Q: What does Boltzmann equation in r²SCAN+rVV10 give for orthorhombic ScInS3 [Cmc21, no. 36]?
A: The relative coherence contribution to the lattice thermal conductivity at 300 K (BTE, r2SCAN) is 2.24 %, the κL,max/κL,min (r2SCAN+vdW, 300 K) is 6.01, the smallest principal value of the lattice thermal conductivity tensor at 300 K from the Boltzmann transport equation with r²SCAN is 1.39 W/(m·K), the mode-averaged phonon linewidth normalized by frequency at 300 K in r2SCAN with van der Waals corrections is 1.8 % and the mean κ_lat at T = 300 K obtained by solving the phonon Boltzmann equation with r2SCAN force constants is 5.23 W/(m·K).

Q: What does r2SCAN give for the (110) surface plane of cubic MoIr7 [Fm-3m, no. 225]?
A: The WF is 4.9 eV.

Task: estimate the HSE06 result for monoclinic SnNb2O6 [C2/c, no. 15].
Answer: calculated minimum direct band gap 2.77 eV, density ρ 5.69 g/cm³ and decomposition energy ΔEd (compound minus competing phases) -7 meV per atom

Q: What does r²SCAN+rVV10 give for LiRuIn2 [Fm-3m]?
A: The density ρ is 8.40 g/cm³, the decomposition energy ΔEd (compound minus competing phases) is 48 meV per atom, the cohesive energy Ec is 3.61 eV atom⁻¹ and the DOS at EF is 0.48 per eV per atom.

Q: What does r²SCAN0 give for monoclinic HfMoO4 [P2/c, no. 13]?
A: The calculated minimum direct band gap is 3.03 eV, the density ρ is 7.99 g/cm³ and the decomposition energy ΔEd (compound minus competing phases) is 58 meV per atom.

Q: What does r²SCAN+rVV10 give for tetragonal Ga2AlSb3 [I-4m2, no. 119]?
A: The bulk modulus is 56 GPa.

Q: What does HSE06 give for trigonal CaSiTeO6 [P312, no. 149]?
A: The ΔEf is -2.2 eV atom⁻¹.

Task: estimate the Boltzmann equation in r²SCAN result for tetragonal MgHg2CdTe4 [I-4, no. 82] (temperature: 300).
Answer: orientationally averaged κ_lat at 300 K from r2SCAN 0.712 W/(m·K), smallest principal value of the lattice thermal conductivity tensor at 300 K from the Boltzmann transport equation with r²SCAN 0.69 W/(m·K), κL,max/κL,min at 300 K (r2SCAN, BTE) 1.10, mean relative phonon linewidth at 300 K (BTE, r2SCAN) 5.98 % and relative coherence contribution to the lattice thermal conductivity at 300 K (BTE, r2SCAN) 11.56 %

Task: estimate the TASK result for orthorhombic AgCdF3 [Pnma, no. 62].
Answer: calculated VBM–CBM gap 2.8 eV

Q: What does r2SCAN give for Th3P4-type Ce3S4?
A: The net magnetic moment μ is 0.6 μ_B/atom.

Task: estimate the r²SCAN+DMFT at 600 K with J = 0.3 eV and a fixed double counting, paramagnetic, with an assumed rate for phonons result for cubic Fe3Al [Fm-3m, no. 225] (j: 0.3, double counting: fixed, bands: r2scan, kelvin: 600).
Answer: DMFT resistivity in the paramagnetic state at 600 K 158 uOhm cm

Q: What does r2SCAN give for the (10-11) surface plane of hexagonal NbGeH [P-6m2, no. 187]?
A: The surface energy is 2.0 J/m2.

Task: estimate the Boltzmann equation in r²SCAN+rVV10 result for hexagonal KSnSb [P63mc, no. 186].
Answer: relative coherence contribution to the lattice thermal conductivity at 300 K (BTE, r2SCAN) 2.85 %, κL,max/κL,min at 300 K (r2SCAN, BTE) 1.72, smallest principal value of the lattice thermal conductivity tensor at 300 K from the Boltzmann transport equation with r²SCAN 1.62 W/(m·K), mean relative phonon linewidth at 300 K (BTE, r2SCAN) 2.20 %, mean κ_lat at T = 300 K obtained by solving the phonon Boltzmann equation with r2SCAN force constants 2.40 W/(m·K) and direction-averaged lattice thermal conductivity κL for 20 nm grains at 300 K from dispersion-corrected r2SCAN 0.968 W/(m·K)

Task: estimate the Boltzmann equation in the hybrid HSE06 result for Y6MoO12 [R-3] (temperature: 300).
Answer: average lattice thermal conductivity at 300 K from the Boltzmann transport equation (HSE06) 3.17 W/(m·K), LTC in the most thermally resistive direction at 300 K from the phonon Boltzmann equation at the HSE06 level 2.87 W/(m·K), κL,max/κL,min at 300 K (HSE06, BTE) 1.31, avg. phonon linewidth/frequency (300 K, BTE, HSE06) 3.39 % and off-diagonal share of the lattice thermal conductivity at 300 K in an HSE06 BTE calculation 19.26 %

Q: What does r²SCAN+rVV10 give for olivine-type Mg2GeS4?
A: The mean atomic volume is 20 A^3/atom.

Q: What does isotropic Eliashberg theory in r²SCAN give for tetragonal Pd5ZnS [P4/mmm, no. 123]?
A: The isotropic Eliashberg Tc (r2SCAN, SOC-corrected where applicable) is 0.0 K.

Task: estimate the r2SCAN result for cubic Zr3Zn2O [P4132, no. 213].
Answer: density ρ 7.20 g/cm³, decomposition energy ΔEd (compound minus competing phases) 57 meV per atom, cohesive energy Ec 4.94 eV atom⁻¹ and DOS at EF 0.69 per eV per atom

Task: estimate the strained cells' levels (r²SCAN, without spin-orbit coupling) result for Ga2MoO6 [P42/mnm] (temperature: 900, bands: hse06, carriers: holes, doping: 19).
Answer: hole deformation potential Ξh 0.6 eV

Q: What does r²SCANh give for pyrochlore Bi2Sn2O7 (remark: without LO-TO splitting)?
A: The highest optical phonon frequency at Γ is 730 cm^-1.

Q: What does r2SCAN give for ScAlGe [Cmcm]?
A: The λ⟨ω²⟩ (r2SCAN, with any SOC correction) is 190 meV² and the Allen-Dynes logarithmic average frequency ωln (r2SCAN, any SOC correction included) is 21.2 meV.

Q: What does r²SCANh give for Dy12Ge5S28 [P1]?
A: The ΔEf is -1.8 eV atom⁻¹.

Q: What does r2SCAN give for orthorhombic Hf3GaN [Cmcm, no. 63]?
A: The net magnetic moment μ is 0.0 μ_B/atom.

Task: estimate the HSE06+D3 result for AgCuZnGeTe4 [I-4].
Answer: ΔEf -0.2 eV atom⁻¹

Q: What does HSE06 give for orthorhombic CsSmCdSe3 [Cmcm, no. 63] (remark: 4f levels left out)?
A: The calculated minimum direct band gap is 3.01 eV.
As measured, CsSmCdSe3 (Cmcm) has a band gap of 2.47 eV (single crystal, (010) face).

Q: What does r²SCAN+rVV10 give for monoclinic Cu2Te [C2/m, no. 12] (remark: without scattering by electrons; metallic, and in good metals electrons carry most of the heat; the lattice part leaves out scattering by electrons, so may be too high)?
A: The r2SCAN phonon thermal conductivity in the a direction at 300 K from Boltzmann transport theory is 2.13 W/(m·K), the κph(300 K) parallel to b from the Peierls–Boltzmann equation at the r²SCAN level is 1.76 W/(m·K), the c-axis lattice thermal conductivity at 300 K from the Boltzmann transport equation with r2SCAN is 0.80 W/(m·K), the mean κ_lat at 300 K with no phonon–isotope scattering (r2SCAN phonon BTE) is 1.56 W/(m·K) and the largest principal value of the r2SCAN BTE lattice thermal conductivity tensor at 300 K is 2.13 W/(m·K).
Experimentally, Cu2Te (phase not stated) has a thermal conductivity of 4 W/(m K) (polycrystal, 300 K, spark plasma sintered, heavily p-type from Cu vacancies, total conductivity) and a thermal conductivity of 4 W/(m K) (polycrystal, 300 K, total, spark plasma sintered, heavily p-type from probable Cu vacancies).

Q: What does r2SCAN give for hexagonal NdCo4B [P6/mmm, no. 191]?
A: The bulk modulus is 156 GPa.

Task: estimate the a calculation of effective masses (r²SCAN on HSE06's structure, without spin-orbit coupling) result for tetragonal ZnGaAlS4 [I-4, no. 82].
Answer: magnitude of the exchange splitting of the conduction band edge 0.00 eV, energy separation to the next conduction band at the CBM 0.25 eV, minimum splitting between the top two valence bands near the VBM 0.00 eV, effective hole mass mh* along the direction of smallest mass 1.26 mₑ, maximum eigenvalue of the hole effective-mass tensor 1.29 mₑ and absolute VBM offset between spin channels 0.00 eV

Task: estimate the r2SCAN result for monoclinic Cu2In2SeS3 [C2, no. 5].
Answer: r2SCAN phonon thermal conductivity in the a direction at 300 K from Boltzmann transport theory 7.51 W/(m·K), κph(300 K) parallel to b from the Peierls–Boltzmann equation at the r²SCAN level 6.27 W/(m·K), c-axis lattice thermal conductivity at 300 K from the Boltzmann transport equation with r2SCAN 6.97 W/(m·K), phonon MFP at 50% of cumulative κL at 300 K from the Boltzmann transport equation with r2SCAN 202.0 nm, mean κ_lat at 300 K with no phonon–isotope scattering (r2SCAN phonon BTE) 6.88 W/(m·K) and Γ_4ph/Γ_total of heat-carrying phonons at 300 K (r2SCAN, BTE) 15.9 %

Q: What does Boltzmann equation in r²SCAN+U give for Zn2VO4 [Imma] (remark: without scattering by spins)?
A: The lattice thermal conductivity anisotropy κ_max/κ_min at 300 K (r2SCAN+U, BTE) is 1.51, the lowest directional κL at 300 K (r2SCAN+U, phonon BTE) is 5.75 W/(m·K), the average lattice thermal conductivity at 300 K from the Boltzmann transport equation with r2SCAN+U is 6.83 W/(m·K) and the mean phonon thermal conductivity κph at 300 K and 50 nm grain size calculated using r2SCAN with a Hubbard U correction is 3.8 W/(m·K).

Q: What does Boltzmann equation in the hybrid HSE06 give for rhombohedral CuGeAsTe [R3m, no. 160] (remark: without scattering by electrons; metallic, and in good metals electrons carry most of the heat; the lattice part leaves out scattering by electrons, so may be too high)?
A: The Wiedemann–Franz estimate of the electron thermal conductivity in r2SCAN at 300 K is 15.00 W/(m·K), the κL,max/κL,min at 300 K (HSE06, BTE) is 1.22, the LTC in the most thermally resistive direction at 300 K from the phonon Boltzmann equation at the HSE06 level is 10.53 W/(m·K) and the κl,avg (HSE06, T = 300 K) is 12.0 W/(m·K).

Task: estimate the r2SCAN result for orthorhombic Mo3B [Cmcm, no. 63].
Answer: shear modulus μ 118 GPa and Young modulus 312 GPa

Task: estimate the r2SCAN result for the (10-13) surface plane of hexagonal CdTa2N3 [P63/mcm, no. 193].
Answer: surface energy 0.6 J/m2